{"compound": "Cd2 Pb1 Se4 Zn1", "space_group": "Pm", "system": "biaxially strained by +2.4% in the (001) plane", "method": "BEEF-vdW", "E_strain [meV atom⁻¹]": 3.191, "average in-plane normal stress (+ tensile, − compressive) [GPa]": 0.804}
{"compound": "ordered AlP0.5As0.25Sb0.25", "space_group": "R3m", "system": "biaxially strained by +1.5% in the (0001) plane", "method": "GGA-PBEsol", "E_strain [meV atom⁻¹]": 4.851, "average in-plane normal stress (+ tensile, − compressive) [GPa]": 2.217}
{"compound": "ordered Cs0.5Rb0.5LiZnO2", "space_group": "C222", "system": "+2% axial strain along [001] at fixed cross-section", "method": "r²SCAN", "E_strain [meV atom⁻¹]": 2.303, "σ (uniaxial, tension positive) [GPa]": 2.490}
{"compound": "Ga3 In3 P4 Sb2", "space_group": "P3m1", "system": "shear strain of +4.5% between the [11-20] and [1-100] directions", "method": "HISS+SOC", "remark": "doubtful: the result may have an error that comes from the set-up or the analysis", "E_strain [meV atom⁻¹]": 7.864, "shearing stress (τ) [GPa]": 1.944}
{"compound": "BaAgAuF6", "space_group": "C2", "system": "+2.25% shear strain between [001] and [010]", "method": "r²SCAN", "E_strain [meV atom⁻¹]": 0.031, "shearing stress (τ) [GPa]": 0.027}
{"compound": "zinc blende ZnTe", "system": "shear strain of +1.5% between the [110] and [001] directions", "method": "r2SCAN+D3(BJ)", "E_strain [meV atom⁻¹]": 0.683, "shearing stress (τ) [GPa]": 0.531}
{"compound": "As1 Ga3 P2", "space_group": "P3m1", "system": "biaxially strained by +1.5% in the (0001) plane", "method": "GGA-PBEsol", "E_strain [meV atom⁻¹]": 4.679, "average in-plane normal stress (+ tensile, − compressive) [GPa]": 2.601}
{"compound": "ordered Sn0.1Ge0.3Si0.6", "space_group": "R3m", "system": "biaxially strained by +2.4% in the (0001) plane", "method": "r2SCAN+SOC", "E_strain [meV atom⁻¹]": 14.64, "average in-plane normal stress (+ tensile, − compressive) [GPa]": 4.208}